| compound | symmetry | case | theory | result |
|---|---|---|---|---|
| Li2Cr2CO2 | R-3m, No. 166 | - | r²SCAN | maximum local moment m_max 2.37 μB; μ_0M_s 0.00 T; ferromagnetic stabilization energy relative to the lowest competing magnetic order -361 meV per magnetic atom |
| LiCa | Pm-3m | (221) surface | r2SCAN+rVV10 | surface energy σ 0.6 J/m2 |